Simulation summary

With r2SCAN-D4//ωB97X-D3(BJ), we obtain for the gas-phase dissociative ionization e⁻ + triaz → (CH3)2CHNNN + iPr⁺ + 2 e⁻ (parent molecule: the neutral radical of the 1,3-diisopropyltriazenido ligand) (remark: not checked against measurements) a thermochemical threshold energy at 0 K of 7.96 eV.

With r2SCAN with semicore states, we obtain for a Ga atom (bonded to 6 O at 1.93 to 2.09 Å) in amorphous 1:2:1 indium-gallium-zinc oxide (defect-free, melt-quenched sample 3) (remark: such values missed their lab check; a learned potential made the glass) a quadrupole coupling C_Q of ⁷¹Ga of 18.8 MHz.

With CCSD(T)//ωB97X-D3(BJ), we obtain for the reaction CF3CF=CHF(g) + e⁻ → CHFCFCF2(g) + F⁺(g) + 2e⁻ (parent molecule: (Z)-1,2,3,3,3-pentafluoropropene) a thermochemical threshold energy at 0 K of 22.43 eV.

With LAK on r2SCAN geometries, we obtain for a Ga atom (bonded to 4 O; 3.81 Å from the defect) at an O vacancy (charge +2; the missing O was bonded to 2 In and 1 Ga; nearest metals In at 2.3 Å, In at 2.5 Å, Ga at 3.0 Å, In at 3.2 Å and Ga at 3.4 Å) in non-crystalline InGaZnO4 (remark: such values missed their lab check; a learned potential made the glass) a quadrupole coupling C_Q of ⁷¹Ga of -6.7 MHz.

Calculations on an isolated neutral Br–Lu atom pair (lowest potential curve found, separated-atom asymptote set to zero) with scalar-relativistic PBE0 (remark: not checked against measurements) yield an interaction energy (0.35 Å apart) of 8539.5 eV, an interaction energy (0.4 Å apart) of 5796.1 eV, an interaction energy (0.45 Å apart) of 4074.7 eV, an interaction energy (0.5 Å apart) of 2934.2 eV, an interaction energy (0.6 Å apart) of 1550.7 eV and an interaction energy (0.7 Å apart) of 858.3 eV.

Calculations on an O atom (bonded to 4 In; to 3 In without the defect; 3.68 Å from the defect) at interstitial H (charge +1; as a hydroxyl; nearest metals In at 2.7 Å, In at 2.7 Å, In at 2.8 Å, In at 2.8 Å and In at 2.9 Å) in amorphous 10:1:1 indium-gallium-zinc oxide with LAK on r2SCAN geometries (remark: such values missed their lab check; a learned potential made the glass) yield a quadrupole coupling C_Q of ¹⁷O of -1.33 MHz.

Calculations on the gas-phase dissociation NtBu⁻ → (CH3)2CN⁻ + CH3 (parent molecule: tert-butylnitrene) with ωB97M-V//ωB97X-D3(BJ) (remark: not checked against measurements) yield a dissociation energy at 0 K of 0.57 eV.

With r2SCAN+rVV10, we obtain for a 3-atom Ru cluster on bare C54-TiSi2(001) (most stable structure found, including reactions with the surface) (remark: may include a change of the surface itself; it reacts with the surface, and a lower structure may well be missing; the thin slab distorts; the surface is metastable, as it has a lower form) a shortest Ru-Ru distance within the cluster of 2.61 Å, a shortest distance to a surface Si atom of 2.21 Å, a net Bader charge on the cluster of -3.53 e, a net Hirshfeld spin moment on the cluster of 0.0 μB and an adhesion energy against the free cluster frozen in this shape (positive if bound) of 16.72 eV.

With PBEsol, we obtain for polar orthorhombic (Pca21) HfO2 with Al on 12.5% of the cation sites and Ta on 12.5% of the cation sites (stress-free, one quasi-random Hf24Al4Ta4O64 cell, uniform polarization reversal with oxygen crossing the cation planes, through Pbcm) (remark: the same calculation in r2SCAN+rVV10 missed its lab check; real films switch at far lower fields) an intrinsic coercive field from the path's steepest slope (forward) of 15.8 MV/cm and an intrinsic coercive field from the path's steepest slope (backward) of 16.4 MV/cm.

With PBEsol on HSE06 geometries, we obtain for Vac(N) in wurtzite gallium(III) nitride (space group P63mc, no. 186) (charge 0, spin 1/2, about Cs symmetry, nucleus: Ga with 4 N at 1.94 to 1.95 Å, 3.2 Å from the atom with the most spin) (remark: the isotropic part lacks core polarization) an isotropic ⁶⁹Ga hyperfine coupling a of 76.2 MHz and an axial ⁶⁹Ga hyperfine coupling b (A∥ = a + 2b) of 4.17 MHz.

Calculations on a full inhibitor layer of methoxytrimethylsilane (bound by SiMe3(OMe) → SiC4H11O* + ½ H2) on Mo(110) (clean surface) (1.54 nm² surface unit cell, packing density 2.6 molecules/nm²) with r2SCAN+rVV10 yield a diameter of the widest opening once the most weakly held molecule is removed of 5.6 Å, a fraction of the surface covered by the molecules' van der Waals spheres of 0.87, a diameter of the widest opening of 1.8 Å and a mean height of the molecules' top atoms above the surface of 5.8 Å.

With transition-state theory on r2SCAN+rVV10, we obtain for the reaction Si-CH3 + H2 → Si-H + CH4 of one molecule with one Si-CH3 bond in organosilica glass (SiCOH) with Si:CH3 = 3:2 (model composition Si27C18O45H54) (site selected for a low-lying product state, Si–C distance 1.84 Å, first shell of 3 O and 1 C for the attacked Si, 3 H and 1 Si for the leaving C, Si–C–neighbor angles 107°, 112°, 113°) (remark: not checked against measurements; the glass is a bond-switching model; other bonds change too; no tunnelling or back reaction) a log10 of the prefactor in s⁻¹ (including the zero-point term, 900 °C) of 10.2.

With LAK, we obtain for In2IrSr (space group Cmcm, no. 63) (r²SCAN geometry, a < c < b setting) a product ρλ of resistivity and mean free path (constant mean free path, along a) of 13.1 ×10⁻¹⁶ Ω m², a product ρλ of resistivity and mean free path (constant mean free path, along b) of 36.1 ×10⁻¹⁶ Ω m², a product ρλ of resistivity and mean free path (constant mean free path, along c) of 14.7 ×10⁻¹⁶ Ω m² and a product ρλ of resistivity and mean free path (constant mean free path, from the conductivity's mean over directions) of 17.5 ×10⁻¹⁶ Ω m².

Calculations on Mo(Ta) in Ta3N5 (tantalum(V) nitride) (space group Cmcm, no. 63) (occupying 8f with 6 N neighbours at an average 2.09 Å) with HSE06 (remark: less sure for a partly filled d or f shell) yield a transition level above valence band (+1/0) of 1.67 eV, a transition level below conduction band (+1/0) of 0.61 eV, a transition level above valence band (0/-1) of 1.95 eV and a transition level below conduction band (0/-1) of 0.32 eV.

With HSE06, we obtain for Si(Hf) in monoclinic hafnia (space group P21/c, no. 14) (minimum-energy configuration at every charge state) (remark: the supercell may bias an open shell's anisotropy; not checked against measurements) a lowest principal value of the elastic dipole (positive if it expands the crystal) (charge +1, Fermi level at the valence band top) of -13.4 eV, a middle principal value of the elastic dipole (positive if it expands the crystal) (charge +1, Fermi level at the valence band top) of -5.6 eV and a highest principal value of the elastic dipole (positive if it expands the crystal) (charge +1, Fermi level at the valence band top) of 2.1 eV.

Calculations on the polar orthorhombic Hf0.5Zr0.5O2 (Pca2_1) (010) surface (polar axis c, with water at a chemical potential of -1.0 eV from a free molecule's energy at 0 K, lowest termination found) with r2SCAN+rVV10 (remark: not checked against measurements) yield a water coverage of 7.5 H2O per nm².

Calculations on MoOF4 adsorbed on a full inhibitor layer of acetic acid (bound by AcOH + NH2* → C2H3O2* + NH3; 4.3 per nm²) on a-Si3N4 slab terminated by NH2 (4.3 nm⁻²) and NH (4.3 nm⁻²) (1.16 nm² periodic slab model) with HSE06-D3(BJ)//r2SCAN+rVV10 (remark: not checked against measurements; one patch of a glass that a learned potential made; the slab has a lower form) yield a molecular adsorption energy (negative if bound) of -1.22 eV.

Calculations on monoclinic (P21/c) HfO2 with Sr on 6.25% of the cation sites and compensating vacancies on 3.12% of the O sites (stress-free, one quasi-random Hf30Sr2O62 cell) with HSE06 on r2SCAN+rVV10 geometries (remark: not checked against measurements) yield a calculated band gap (counting any defect levels) of 5.1 eV.

Calculations on the reaction Si-O + H2 → Si-H + H-O of one molecule with one Si-O bond in fluorosilicate glass (SiOF) with 7% F (modelled as Si36F8O68) (mean over 3 typical bonds) with r2SCAN+rVV10 (remark: this method missed its lab check on reaction energies; the glass is a bond-switching model) yield a reaction energy (from the free gas and the empty glass, negative if favourable) of 1.21 eV.

With r2SCAN on HSE06 geometries, we obtain for Vac(Si) in 4H-silicon carbide (4H polytype, charge -1, spin 3/2, on the hexagonal site of Si, about C3v symmetry, nucleus: Si with 4 C at 1.84 to 1.90 Å, 1.84 Å from the atom with the most spin, mean of 3 alike) (remark: the isotropic part lacks core polarization) an isotropic ²⁹Si hyperfine coupling a of 7.99 MHz and an axial ²⁹Si hyperfine coupling b (A∥ = a + 2b) of -0.12 MHz.

Calculations on gaseous CoClBr⁺ (quintet, cation of: bromochlorocobalt) with ωB97X-D3(BJ) yield a harmonic wavenumber (mode 1 of 4 in ascending order) of 34 cm-1, a harmonic wavenumber (mode 2 of 4 in ascending order) of 54 cm-1, a harmonic wavenumber (mode 3 of 4 in ascending order) of 207 cm-1 and a harmonic wavenumber (mode 4 of 4 in ascending order) of 530 cm-1.

Calculations on the V_Al–Cl complex in CoAl (cobalt aluminide) (space group Pm-3m, no. 221) with PBEsol on rescaled r2SCAN geometries (remark: not checked against measurements; run without spin, though r2SCAN would give the crystal moments; the small cell strains the interstitial, raising its energy) yield a log10 of the vacancies per host atom needed to trap half of the Cl (100 °C) of -73.5, a log10 of the vacancies per host atom needed to trap half of the Cl (400 °C) of -41.0 and a log10 of the vacancies per host atom needed to trap half of the Cl (800 °C) of -26.0.

Calculations on gas-phase dissociative attachment (e + Ta(OH)2 → OH + Ta(OH)⁻) with B2GP-PLYP-D3(BJ)//ωB97X-D3(BJ) (remark: not checked against measurements; a ground state's spin is unsure; spin-contaminated) yield a thermochemical threshold energy at 0 K of 5.51 eV.

With r2SCAN+rVV10//rev-vdW-DF2, we obtain for the reaction hfac* → CHC(CF3)O* + CF3CO* on Ir(211) (hfac: hexafluoroacetylacetonate) (remark: not checked against measurements) a reaction energy (each species adsorbed separately) of -0.49 eV.

With RPBE on r2SCAN+rVV10 geometries, we obtain for an isolated Y atom on unsupported graphene with a tetravacancy centred on one C site, its three neighbours also missing (remark: not checked against measurements; leaving the opening costs more) a barrier to pass through the sheet from its deepest site of 0.61 eV.

With r2SCAN, we obtain for a Ga atom (bonded to 4 O; 3.79 Å from the defect) at interstitial H (charge +1; as a hydroxyl; nearest metals Ga at 2.4 Å, In at 2.6 Å, In at 2.6 Å, In at 2.9 Å and In at 3.2 Å) in amorphous InGaO_x (In/Ga = 1/1) (remark: not checked against measurements; a learned potential made the glass; without the cell's charged background, about 0.2 eV higher per unit of positive charge; with the core hole its sign may differ) an initial-state Ga 1s binding-energy shift (relative to its element's mean in the defect-free film) of 0.46 eV and an initial-state Ga 1s binding-energy shift (relative to the same atom without the defect) of 0.03 eV.

With PBEsol, we obtain for wurtzite GaN co-doped with Zn (16.7% of cation sites) and Hf (16.7% of cation sites) ((0001) epitaxial film, 0% biaxial strain, alloy modeled by one Ga32Zn8Hf8N48 SQS) (remark: not checked against measurements) a lattice constant a of 3.261 Å and a lattice constant c of 5.220 Å.

Calculations on rutile-phase TiO2 ((110) film strained 25% of the way to the lattice of RuO2, space group Cmm2, the ideal rutile cell's axes a ≤ b) with PBEsol (remark: the same calculation in PBEsol on the r2SCAN+rVV10 structure missed its lab check; its symmetry isn't settled) yield an optical permittivity along a of 7.42, an optical permittivity along b of 7.42 and an optical permittivity along c of 8.66.

Calculations on Pt on Al's site paired with one Al vacancy in Pt2Al3 (space group P-3m1) with r2SCAN (remark: this method missed its lab check on diffusion in compounds; its lowest form is 2 × Al vacancy plus Pt interstitial) yield an effective formation energy (stoichiometric crystal at 300 °C) of 4.09 eV.

With r2SCAN, we obtain for an O atom (bonded to 2 Ga and 1 Zn; 3.20 Å from the defect) at interstitial H (charge -1; as H on metal; nearest metals Ga at 1.6 Å, In at 2.4 Å, Zn at 2.9 Å, Ga at 2.9 Å and Ga at 3.0 Å) in amorphous 1:3:6 indium-gallium-zinc oxide (remark: such values missed their lab check; a learned potential made the glass; usually not the lowest form at this charge) a quadrupole coupling C_Q of ¹⁷O of 4.93 MHz and a field-gradient asymmetry η of 0.78.

Calculations on the gas-phase dissociative ionization e⁻ + SiH2FCl → SiH2F + Cl⁺ + 2 e⁻ with r2SCAN-D4//ωB97X-D3(BJ) (remark: not checked against measurements) yield a thermochemical threshold energy at 0 K of 17.82 eV.

Calculations on t-HfO2:Mg (P42/nmc) with 3.12% Mg on the cation sublattice and 1.56% charge-compensating V_O on the O sublattice (+3% biaxial strain relative to the polar phase's (111) plane, lowest-energy orientation for this phase, one Hf31MgO63 SQS cell) with PBEsol (remark: not checked against measurements; the tetragonal cell is distorted, and is tetragonal only on average) yield a shortest edge of the pseudocubic cell of 5.086 Å, a middle edge of the pseudocubic cell of 5.098 Å and a longest edge of the pseudocubic cell of 5.233 Å.